* bare molybdenum(110), reaction [O]* + Ru(tmm)(CO)3 → [O]Ru(tmm)(CO)2* + CO (Ru(tmm)(CO)3 = tricarbonyl(trimethylenemethane)ruthenium) at a full inhibitor layer of acetic acid (bound by AcOH → C2H3O* + O* + ½ H2; 3.9 per nm²), less one molecule per cell,, 10 Pa gas pressure, 1.54 nm² cell: transition-state theory on optB88-vdW//r2SCAN+rVV10 (remark: not checked against measurements; from a constrained structure, not a true saddle; the top may be a constrained point on the way into the layer; with estimated vibrations) log10 of the rate constant of the reaction from the adsorbed state in s⁻¹ (250 °C) 9.0, log10 of the reverse rate constant in s⁻¹ (250 °C) 4.7, log10 of the forward rate per site in s⁻¹, ignoring the reverse reaction (250 °C) -0.2
* OH/H-terminated Si(100)-(2×1) (one of each per dimer, all OH on the same side of the dimer row), reaction O-H* + HfCp(NMe2)3 → O-Hf(NMe2)3* + CpH (HfCp(NMe2)3 = (cyclopentadienyl)tris(dimethylamido)hafnium), 10 Pa gas pressure, 1.18 nm² cell: transition-state theory on optB88-vdW//r2SCAN+rVV10 (remark: r2SCAN+rVV10 missed its lab check on sticking probabilities; a higher saddle may lie on the way; a lower path may exist; with estimated vibrations) log10 of the rate constant of the reaction from the adsorbed state in s⁻¹ (250 °C) 5.3
* bare ruthenium(0001), reaction RuCpEt(CO)2 → Ru(C5H5)Et(CO)* + CO* (RuCpEt(CO)2 = dicarbonyl(cyclopentadienyl)(ethyl)ruthenium) at a full inhibitor layer of acetylacetone (enol) (bound by Hacac → C5H7O2* + ½ H2; 2.5 per nm²), less one molecule per cell,, 10 Pa gas pressure, 1.57 nm² cell: transition-state theory on optB88-vdW//r2SCAN+rVV10 (remark: not checked against measurements; from a constrained structure, not a true saddle; the top may be a constrained point on the way into the layer; with estimated vibrations) log10 of the rate constant of the reaction from the adsorbed state in s⁻¹ (250 °C) 4.2
* amorphous HfO₂ film surface with an areal OH density of 6.7/nm², reaction O-[C4H12NSi]* + Hf(NO3)4 → O-Hf(NO3)3* + [C4H12NSi]NO3 at a full inhibitor layer of bis(dimethylamino)dimethylsilane (bound by SiMe2(NMe2)2 + H* → SiC4H12N* + C2H7N; 1.7 per nm²), 10 Pa gas pressure, 1.19 nm² cell: transition-state theory on HSE06-D3(BJ)//r2SCAN+rVV10 (remark: not checked against measurements; an unconfirmed saddle; one patch of a glass that a learned potential made; with estimated vibrations) log10 of the rate constant of the reaction from the adsorbed state in s⁻¹ (250 °C) -11.1
* clean TiN(100) surface, reaction Mo(CO)6 → Mo(CO)5* + CO* at a full inhibitor layer of acetic acid (bound by AcOH → C2H3O2* + ½ H2; 5.6 per nm²), 10 Pa gas pressure, 1.78 nm² cell: transition-state theory on optB88-vdW//r2SCAN+rVV10 (remark: not checked against measurements; with estimated vibrations) log10 of the rate constant of the reaction from the adsorbed state in s⁻¹ (250 °C) -4.8
* amorphous SiO₂ film surface with an areal OH density of 4.1/nm², reaction O-[C5H10F3Si]* + HfCl4 → O-HfCl3* + [C5H10F3Si]Cl at a full inhibitor layer of (dimethylamino)dimethyl(3,3,3-trifluoropropyl)silane (bound by SiMe2(C2H4CF3)(NMe2) + H* → SiC5H10F3* + C2H7N; 2.1 per nm²), less one molecule per cell,, 10 Pa gas pressure, 1.45 nm² cell: transition-state theory on rev-vdW-DF2//r2SCAN+rVV10 (remark: not checked against measurements; one patch of a glass that a learned potential made; the slab has a lower form; with estimated vibrations) log10 of the rate constant of the reaction from the adsorbed state in s⁻¹ (250 °C) 0.5
* bare Cu(111), reaction SiH3(NSi2H6) → SiH3* + NSi2H6* at a full inhibitor layer of aniline (bound by aniline → C6H6N* + ½ H2; 5.4 per nm²), less one molecule per cell,, 1.48 nm² cell, gas at 10 Pa: transition-state theory on optB88-vdW//r2SCAN+rVV10 (remark: not checked against measurements; the inhibitors move aside, over an unknown barrier; with estimated vibrations) log10 of the rate constant of the reaction from the adsorbed state in s⁻¹ (250 °C) -4.7
* amorphous Al₂O₃ film surface with an areal OH density of 7.2/nm², reaction C10H23Si* + H2 → C10H24Si + H* at a full inhibitor layer of (dimethylamino)dimethyl(octyl)silane (bound by SiMe2(nOct)(NMe2) + H* → SiC10H23* + C2H7N; 2.7 per nm²), 10 Pa gas pressure, 1.11 nm² cell: transition-state theory on rev-vdW-DF2//r2SCAN+rVV10 (remark: r2SCAN+rVV10 missed its lab check on layers' densities and losses; a lower path may exist; crowded by its periodic images; includes a surface proton's move; one patch of a glass that a learned potential made; other bonds change too; the slab has a lower form; with estimated vibrations) log10 of the rate constant of the reaction from the adsorbed state in s⁻¹ (250 °C) -10.7
* amorphous WO₃ surface bearing 4.1 OH groups per square nanometer, a model of the native oxide on W metal, reaction Mo(MeCp)(CO)2(NO) → Mo(CO)2(NO)* + MeCp* (Mo(MeCp)(CO)2(NO) = dicarbonyl(methylcyclopentadienyl)(nitrosyl)molybdenum), 10 Pa gas pressure, 1.46 nm² cell: transition-state theory on HSE06-D3(BJ)//r2SCAN+rVV10 (remark: r2SCAN+rVV10 missed its lab check on sticking probabilities; from a constrained structure, not a true saddle; one patch of a glass that a learned potential made; with estimated vibrations) log10 of the rate constant of the reaction from the adsorbed state in s⁻¹ (250 °C) 1.1
* amorphous Ta2O5 with 4.7 OH per nm², reaction Mo(MeCp)(CO)2(NO) → Mo(MeCp)(CO)(NO)* + CO (Mo(MeCp)(CO)2(NO) = dicarbonyl(methylcyclopentadienyl)(nitrosyl)molybdenum), 1.27 nm² cell, gas at 10 Pa: transition-state theory on optB88-vdW//r2SCAN+rVV10 (remark: r2SCAN+rVV10 missed its lab check on sticking probabilities; one patch of a glass that a learned potential made; other bonds change too; the slab has a lower form; with estimated vibrations) log10 of the rate constant of the reaction from the adsorbed state in s⁻¹ (250 °C) -1.4
* Ru(0001) surface covered by disordered RuO₂ with 3.8 OH/nm² (Ru native-oxide model), reaction RuCp2 → C10H9Ru* + H* (by C-H scission; RuCp2 = bis(cyclopentadienyl)ruthenium), 10 Pa gas pressure, 1.57 nm² cell: transition-state theory on optB88-vdW//r2SCAN+rVV10 (remark: r2SCAN+rVV10 missed its lab check on sticking probabilities; a higher saddle may lie on the way; a lower path may exist; its electronic state is in doubt; one patch of a glass that a learned potential made; with estimated vibrations) log10 of the rate constant of the reaction from the adsorbed state in s⁻¹ (250 °C) -6.1
* NH₂/NH₃-terminated AlN(0001) (75%/25% of top-layer Al sites) after N-H* + MoOCl₄ → N-MoOCl₃* + HCl, reaction MoOCl3* + H2 → MoHCl3(OH)*, 10 Pa gas pressure, 1.00 nm² cell: transition-state theory on rev-vdW-DF2//r2SCAN+rVV10 (remark: not checked against measurements; the polar slab has an unscreened field; the precursor's own reaction is doubtful; with estimated vibrations) log10 of the rate constant of the reaction from the adsorbed state in s⁻¹ (250 °C) -7.3